Computed values

* Ca2FP (space group Pmmn): r2SCAN meta-GGA minimum directional electron effective mass 0.24 m_0, heaviest principal electron mass 5.42 m_0, electron effective mass for density of states calculations 0.61 m_0, energy of the next band above the CBM at the same k-point, relative to the CBM 0.31 eV, smallest vertical gap to the next band up among states near the conduction band edge 0.24 eV, magnitude of the exchange splitting of the conduction band edge 0.00 eV
* Ti2TcOs (space group Fm-3m): r2SCAN meta-GGA rigidity modulus 105 GPa, Young's modulus 274 GPa
* LiGa (space group P63/mmc): r2SCAN meta-GGA rigidity modulus 34 GPa, Young's modulus 81 GPa
* LiBiTe2 (space group I41/amd): r2SCAN+rVV10 ρ_calc 6.61 g/cm³, energy above the convex hull of competing phases 47 meV atom⁻¹, energy of cohesion 2.86 eV/atom
* FeO5SiV (space group C2/c): a test of r2SCAN+U's magnetic order (no splitting calculated) mean altermagnetic spin-splitting energy calculated with the HSE06 hybrid functional 0.000 eV
* O4SiTh (space group I41/a): the Bethe-Salpeter equation (on r2SCAN's bands) S1 exciton binding energy (BSE) 1.163 eV, energy separation from S1 to the first bright excitonic state 52 meV, splitting between the lowest singlet and the first non-dark singlet 0.000 meV, total oscillator strength of the lowest bright exciton 0.34 per nm³, oscillator strength of the first bright exciton along its strongest polarization direction 0.5 per nm³, energy of the lowest singlet exciton relative to the lowest triplet 39.1 meV
* antiperovskite CInTi3: r2SCAN meta-GGA rigidity modulus 98 GPa, Young's modulus 244 GPa
* CaMg2Si2Sr (space group P4/nmm): r2SCAN meta-GGA ρ_calc 2.63 g/cm³, energy above the convex hull of competing phases 16 meV atom⁻¹, energy of cohesion 3.25 eV/atom
* Cu2LuTe4Y (space group P2/m): r2SCAN with spin-orbit coupling ΔE_valley (VBM, r2SCAN) 0.000 meV
* C4Ti3V (space group Pm-3m): r2SCAN meta-GGA average volume per atom 9.8 Å^3/atom
* Ba4Al4Sn19 (space group I-43m): r2SCAN+rVV10 formation energy from the elements -0.27 eV/atom
* Br2N2Th (space group Immm): rev-vdW-DF2 formation energy from the elements -1.05 eV/atom
* RaMnSbAs (space group P4/nmm): r2SCAN meta-GGA average volume per atom 29.5 Å^3/atom
* IrSbV6 (space group Pm-3): r2SCAN meta-GGA rigidity modulus 95 GPa, Young's modulus 249 GPa
* OSr2Te (space group P4/nmm): HSE06 hybrid DFT net spin moment 0.00 μB/atom
* Br4Tl2Zn (space group Fd-3m): r2SCAN+rVV10 net spin moment 0.00 μB/atom
* Mg2FeWO6 (space group R32): r2SCAN+U ρ_calc 5.90 g/cm³, energy above the convex hull of competing phases 111 meV atom⁻¹
* BNi3Sc (space group Pm-3m): DFT (PBE) formation energy from the elements -0.43 eV/atom
* ThSe (space group Fm-3m): r2SCAN meta-GGA ρ_calc 9.84 g/cm³, energy of cohesion 5.95 eV/atom, DOS at EF 0.72 per eV per atom; vs measured: density = 10.2 g/cm³ (NaCl type, X-ray density, X-ray diffraction)
* Ni3InH (space group P63/mmc): r2SCAN, from the elastic constants longitudinal elastic wave velocity of the polycrystalline aggregate 5.43 km s⁻¹, polycrystalline transverse sound velocity 2.80 km s⁻¹, Debye characteristic temperature from elastic data 426 K
* CoO6Pa2 (space group Pbcn): r2SCAN+U formation energy from the elements -3.38 eV/atom
* K2HfCl6 (space group I4/m): HSEsol calculated Eg (direct) 5.56 eV, ρ_calc 3.10 g/cm³, energy above the convex hull of competing phases 7 meV atom⁻¹
* RaInGeH (space group P3m1): r2SCAN meta-GGA calculated electronic band gap 0.31 eV
* Ba2SrPb2O7 (space group Cc): r2SCAN meta-GGA electronic dielectric permittivity εel (r2SCAN meta-GGA) 5.27
* RbLiHfTe3 (space group P21/m): r2SCAN+rVV10 formation energy from the elements -1.14 eV/atom
* Ag2S (space group Cmcm): r2SCAN meta-GGA electronic dielectric permittivity εel (r2SCAN meta-GGA) 9.06
* Br6KVW (space group P312): r2SCAN+rVV10 formation energy from the elements -1.04 eV/atom
* MgNi2Sc2 (space group P4/mbm), nonmagnetic calculation: r2SCAN meta-GGA formation energy from the elements -0.35 eV/atom
* LuO2Tl (space group R-3m): HSE06+D3 net spin moment 0.00 μB/atom
* KLi4S4Sc (space group R3m): r2SCAN meta-GGA ρ_calc 2.05 g/cm³, energy above the convex hull of competing phases 118 meV atom⁻¹, energy of cohesion 3.90 eV/atom
* Cl3CuRb (space group P4/mbm): r2SCAN meta-GGA maximum spin polarization of the current over all directions 0.0 %, maximum altermagnetic splitting ΔE_max 0.00 eV, avg. altermagnetic splitting ΔE_avg 0.000 eV
* BW2 (space group I4/mcm): r2SCAN meta-GGA rigidity modulus 168.4 GPa, Young's modulus 435 GPa